## a-InGaZnO<sub>4</sub> cooled at a rate of 270 × 10¹² K/s, O atom (neighbours Ga at 1.88 Å (which has 4 O), In at 2.18 Å (6 O), In at 2.26 Å (5 O), In at 2.29 Å (5 O); 2.72 Å from the defect) at an O vacancy (charge 0; the missing O was bonded to 2 In and 2 Zn; nearest metals Zn at 1.5 Å, Zn at 1.9 Å, In at 1.9 Å, In at 2.4 Å and Ga at 3.5 Å)
r²SCAN with a full core hole results
remark: such values missed their lab check; a learned potential made the glass
shift of the onset of the O K-edge absorption (relative to the same atom without the defect): -0.43 eV
shift of the centroid of the O K-edge absorption (relative to the same atom without the defect): -0.05 eV

## a-In-Ga-O (cation ratio In:Ga = 1:1), O atom (neighbours Ga at 2.02 Å (which has 5 O), In at 2.17 Å (5 O), In at 2.19 Å (6 O), Ga at 2.27 Å (4 O); 2.37 Å from the defect) at an O vacancy (charge 0; the missing O was bonded to 3 In and 1 Ga; nearest metals Ga at 1.8 Å, In at 1.8 Å, In at 2.2 Å, In at 2.5 Å and Ga at 3.3 Å)
r²SCAN with half a core hole results
remark: such values missed their lab check; a learned potential made the glass
shift of the onset of the O K-edge absorption (relative to the same atom without the defect): -0.66 eV
shift of the centroid of the O K-edge absorption (relative to the same atom without the defect): -0.29 eV

## amorphous In<sub>2</sub>O<sub>3</sub> (a-In<sub>2</sub>O<sub>3</sub>), O atom (neighbours In at 2.09 Å (which has 6 O), In at 2.09 Å (5 O), In at 2.23 Å (5 O); 3.59 Å from the defect) at an O vacancy (charge +2; the missing O was bonded to 3 In; nearest metals In at 2.5 Å, In at 2.9 Å, In at 3.2 Å, In at 3.6 Å and In at 3.8 Å)
r²SCAN with a full core hole results
remark: such values missed their lab check; a learned potential made the glass; includes a lasting rearrangement of the glass
shift of the onset of the O K-edge absorption (relative to the same atom without the defect): 0.04 eV
shift of the centroid of the O K-edge absorption (relative to the same atom without the defect): 0.10 eV